{"formula": "CaAg₂Ga₂", "sg": "P4/nmm", "case": "(100) surface, 8.6 Å film", "xc": "HSE06", "electron work function [eV]": 3.84}
{"formula": "VRh₂", "case": "(100)-oriented film, about 10 Å thick, with Pt for the outermost Rh", "xc": "AM05", "electron work function [eV]": 4.52}
{"formula": "CaCu₂Al", "sg": "R-3m", "case": "(10-10) surface, 12.1 Å film", "xc": "r2SCAN+D3(BJ)", "electron work function [eV]": 3.63}
{"formula": "MnCo2", "sg": "Cmcm", "case": "(010) surface, 6.3 Å film", "xc": "PBEsol", "electron work function [eV]": 5.17}
{"formula": "PtAg3", "sg": "C2/m", "case": "(010) surface, 4.2 Å film", "xc": "r2SCAN", "electron work function [eV]": 4.34}
{"formula": "PuIn", "sg": "P4/mmm", "case": "(110) surface, 8.8 Å film", "xc": "r2SCAN+SOC", "electron work function [eV]": 3.65}
{"formula": "HfSe₅", "sg": "Cmcm", "case": "2D slab, 1 layer", "xc": "SCAN", "electron work function [eV]": 5.09}
{"formula": "TiTaSb", "sg": "I4/mmm", "case": "(100) surface, 6.0 Å film", "xc": "r2SCAN", "electron work function [eV]": 4.24}
{"formula": "La₃AuAg₃", "sg": "Imm2", "case": "(100) surface, 7.4 Å film", "xc": "vdW-DF-cx", "electron work function [eV]": 2.48}
{"formula": "HfAuAg", "case": "(110)-oriented film, about 8 Å thick, with Cd for the outermost Ag", "xc": "LDA", "electron work function [eV]": 4.49}
{"formula": "Ti₄CrGa₃", "sg": "I4/mmm", "case": "(100) surface, 4.3 Å film", "xc": "HSE06", "electron work function [eV]": 4.28}
{"formula": "Ti₃AlO", "sg": "Cmcm", "case": "(110) surface, 8.7 Å film", "xc": "PBEsol", "electron work function [eV]": 3.51}
{"formula": "Sc₆Sn₂O", "sg": "Fm-3m", "case": "(111) surface, 15.3 Å film", "xc": "PBEsol", "electron work function [eV]": 3.86}
{"formula": "Ta₂W₂Mo", "sg": "R-3m", "case": "(11-20) surface, 9.0 Å film", "xc": "HSE06", "electron work function [eV]": 4.81}
{"formula": "SrZn₂Sn₂", "sg": "P2₁/m", "case": "(010) surface, 6.8 Å film", "xc": "HSE06", "electron work function [eV]": 4.11}
{"formula": "AuInBi", "sg": "P3m1", "case": "(11-20) surface, 9.4 Å film", "xc": "PBEsol", "electron work function [eV]": 4.25}
{"formula": "MgSc₅N₆", "sg": "C2/m", "case": "(010) surface, 14.2 Å film", "xc": "HSE06", "electron work function [eV]": 4.34}
{"formula": "Y₃C", "sg": "R-3m", "case": "(11-20) surface, 8.9 Å film", "xc": "PBEsol", "electron work function [eV]": 2.97}
{"formula": "CoNiAs", "sg": "Pnma", "case": "(010) surface, 5.2 Å film", "xc": "LDA", "electron work function [eV]": 4.66}
{"formula": "BaPt2Sb2", "sg": "C2/m", "case": "(110) surface, 9.5 Å film", "xc": "LDA", "electron work function [eV]": 3.71}
{"formula": "CuNb2Se6", "case": "sheet", "xc": "HSE06", "electron work function [eV]": 5.26}
{"formula": "Rh₂InSn", "sg": "I4/mmm", "case": "(100) surface, 8.7 Å film", "xc": "HSE06", "electron work function [eV]": 4.60}
{"formula": "Ti₂MoCu", "sg": "P4/mmm", "case": "(110) surface, 6.7 Å film", "xc": "HSE06", "electron work function [eV]": 4.39}
{"formula": "CoPt", "sg": "P-3m1", "case": "(10-10) surface, 9.2 Å film", "xc": "BEEF-vdW", "remark": "doubtful: the cells may differ in a second way, such as a distortion that only some of them made, so their differences needn't come from the stated change", "electron work function [eV]": 5.43}
{"formula": "La₂Au", "sg": "Pnma", "case": "(001) surface, 4.7 Å film", "xc": "HSE03", "electron work function [eV]": 2.55}
{"formula": "YZrZn₂", "sg": "P4/mmm", "case": "(110) surface, 4.8 Å film", "xc": "r2SCAN+SOC", "electron work function [eV]": 3.66}
{"formula": "Ti₄MoIr₅", "sg": "P4/mmm", "case": "(110) surface, 8.1 Å film", "xc": "rev-vdW-DF2", "electron work function [eV]": 4.50}
{"formula": "SnCoGe", "sg": "F-43m", "case": "(110) surface, 6.2 Å film", "xc": "PBEsol", "electron work function [eV]": 4.60}
{"formula": "InBi (indium monobismuthide)", "sg": "P4/nmm", "case": "(100) surface, 9.8 Å film", "xc": "PBEsol", "electron work function [eV]": 4.02}
{"formula": "Co₆Cu", "sg": "C2/m", "case": "(001) surface, 7.3 Å film", "xc": "HSE06", "electron work function [eV]": 4.14}
{"formula": "Mg₅Pd₆Sn", "sg": "P2/m", "case": "(001) surface, 19.9 Å film", "xc": "HSE03", "electron work function [eV]": 4.11}
{"formula": "Y2RuIn3", "sg": "P63/mmc", "case": "(10-10) surface, 15.0 Å film", "xc": "LDA", "electron work function [eV]": 3.59}